Computed values

r2SCAN predicts that Al5Ni2TaTi2 in P4/mbm, No. 127 has a mean Bader charge (Ti) of 1.29 e, a mean Bader charge (Ta) of -0.84 e, a mean Bader charge (Ni) of -2.89 e and a mean Bader charge (Al) of 0.81 e.
r2SCAN gives ZnYSi in I4_1md, No. 109 a mean Bader charge (Y) of 1.68 e, a mean Bader charge (Zn) of -0.60 e and a mean Bader charge (Si) of -1.09 e.
r2SCAN gives ordered In3.5Ga1.5Sn in P2/m, No. 10 a mean Bader charge (In) of 0.11 e, a mean Bader charge (Ga) of -0.22 e and a mean Bader charge (Sn) of -0.06 e.
r2SCAN+rVV10 predicts that Ba3Sn2Sb4 in C2/m has a mean Bader charge (Ba) of 1.29 e, a mean Bader charge (Sn) of 0.15 e and a mean Bader charge (Sb) of -1.05 e.
r2SCAN+rVV10 gives C23H24Cl2CoN5O2P in P1 a mean Bader charge (Cl) of -0.71 e.
r2SCAN predicts that La3CuAl3Ge2 in P-62m has a mean Bader charge (La) of 1.34 e, a mean Bader charge (Cu) of -1.24 e, a mean Bader charge (Al) of 0.15 e and a mean Bader charge (Ge) of -1.61 e.
r2SCAN+rVV10 predicts that Au2Tl3Br7 in I4/mmm, No. 139 has a mean Bader charge (Tl) of 0.75 e, a mean Bader charge (Au) of 0.42 e and a mean Bader charge (Br) of -0.44 e.
r2SCAN predicts that AlAuHf2 in Amm2, No. 38 has a mean Bader charge (Hf) of 1.19 e, a mean Bader charge (Au) of -2.36 e and a mean Bader charge (Al) of -0.01 e.
r2SCAN gives Pt3NiLa2Sb4 in P-4m2, No. 115 a mean Bader charge (La) of 1.63 e, a mean Bader charge (Ni) of -0.28 e, a mean Bader charge (Pt) of -1.21 e and a mean Bader charge (Sb) of 0.16 e.
r2SCAN predicts that AuPd6Fe in P4/mmm, No. 123 has a mean Bader charge (Fe) of 0.88 e, a mean Bader charge (Pd) of -0.11 e and a mean Bader charge (Au) of -0.19 e.
r2SCAN predicts that Pd8CrV2 in C2/m, No. 12 has a mean Bader charge (V) of 1.22 e, a mean Bader charge (Cr) of 0.98 e and a mean Bader charge (Pd) of -0.43 e.
r2SCAN predicts that BaBON in P2_1/c, No. 14 has a mean Bader charge (Ba) of 1.55 e, a mean Bader charge (B) of 2.27 e, a mean Bader charge (O) of -1.59 e and a mean Bader charge (N) of -2.23 e.
r2SCAN+rVV10 gives Ag2GeSbTe4 in P2/m a mean Bader charge (Ag) of 0.19 e, a mean Bader charge (Ge) of 0.43 e, a mean Bader charge (Sb) of 0.58 e and a mean Bader charge (Te) of -0.35 e.
r2SCAN+rVV10 gives Nb3Se4S2 in P3m1 a mean Bader charge (Nb) of 1.60 e, a mean Bader charge (Se) of -0.75 e and a mean Bader charge (S) of -0.90 e.
r2SCAN gives Rh5MgY2Si2 in P4/mbm, No. 127 a mean Bader charge (Y) of 1.73 e, a mean Bader charge (Mg) of 1.56 e, a mean Bader charge (Rh) of -1.27 e and a mean Bader charge (Si) of 0.66 e.
r2SCAN gives Ru5V4Li in P4/mmm, No. 123 a mean Bader charge (Li) of 0.82 e, a mean Bader charge (V) of 1.13 e and a mean Bader charge (Ru) of -1.07 e.
r2SCAN predicts that Fe6CN in R-3, No. 148 has a mean Bader charge (Fe) of 0.47 e, a mean Bader charge (C) of -1.34 e and a mean Bader charge (N) of -1.47 e.
r2SCAN+rVV10 predicts that C28H24CoN18 in P-1, No. 2 has a mean Bader charge (Co) of 1.41 e, a mean Bader charge (C) of 0.59 e, a mean Bader charge (N) of -1.13 e and a mean Bader charge (H) of 0.10 e.
r2SCAN predicts that AlCo6Hf5 in Immm, No. 71 has a mean Bader charge (Hf) of 1.41 e, a mean Bader charge (Co) of -1.34 e and a mean Bader charge (Al) of 0.98 e.
r2SCAN+rVV10 gives KTaBr3Cl3 in R3m a mean Bader charge (K) of 0.89 e, a mean Bader charge (Ta) of 2.48 e, a mean Bader charge (Br) of -0.54 e and a mean Bader charge (Cl) of -0.59 e.
r2SCAN gives La5Ni2As in I4/mcm a mean Bader charge (La) of 0.98 e, a mean Bader charge (Ni) of -1.53 e and a mean Bader charge (As) of -1.81 e.
r2SCAN predicts that Al2Hf4CN in P-3m1, No. 164 has a mean Bader charge (Hf) of 1.50 e, a mean Bader charge (Al) of -0.89 e, a mean Bader charge (C) of -2.22 e and a mean Bader charge (N) of -1.99 e.
r2SCAN predicts that Pd3RhSr2Sb4 in P-4m2, No. 115 has a mean Bader charge (Sr) of 1.44 e, a mean Bader charge (Rh) of -0.66 e, a mean Bader charge (Pd) of -0.69 e and a mean Bader charge (Sb) of -0.04 e.
r2SCAN predicts that Ga3MnHf2 in P6_3/mmc, No. 194 has a mean Bader charge (Hf) of 1.09 e, a mean Bader charge (Mn) of -0.12 e and a mean Bader charge (Ga) of -0.69 e.
r2SCAN gives SrZnGa2Al in I-4m2 a mean Bader charge (Sr) of 1.35 e, a mean Bader charge (Zn) of -0.18 e, a mean Bader charge (Ga) of -1.13 e and a mean Bader charge (Al) of 1.09 e.
r2SCAN predicts that VBiSr2O6 in Cmc2_1, No. 36 has a mean Bader charge (Sr) of 1.65 e, a mean Bader charge (Bi) of 1.87 e, a mean Bader charge (V) of 2.22 e and a mean Bader charge (O) of -1.23 e.
r2SCAN+rVV10 predicts that C5H8N4O3 in P2_1, No. 4 has a mean Bader charge (C) of 0.42 e, a mean Bader charge (H) of 0.34 e, a mean Bader charge (O) of -0.58 e and a mean Bader charge (N) of -0.77 e.
r2SCAN predicts that Ca2RhH5 in I4mm has a mean Bader charge (Ca) of 1.48 e, a mean Bader charge (Rh) of -0.61 e and a mean Bader charge (H) of -0.47 e.
r2SCAN gives InNiNd in P-62m, No. 189 a mean Bader charge (Nd) of 1.35 e, a mean Bader charge (Ni) of -0.99 e and a mean Bader charge (In) of -0.36 e.
r2SCAN gives dysprosium in R-3m, No. 166 a mean Bader charge (Dy) of 0.00 e.
r2SCAN+rVV10 gives SnCaSb2 in I4/mcm, No. 140 a mean Bader charge (Ca) of 1.41 e, a mean Bader charge (Sn) of 0.30 e and a mean Bader charge (Sb) of -0.86 e.
r2SCAN gives In4Ag6Sr in P-6, No. 174 a mean Bader charge (Sr) of 1.42 e, a mean Bader charge (Ag) of -0.37 e and a mean Bader charge (In) of 0.19 e.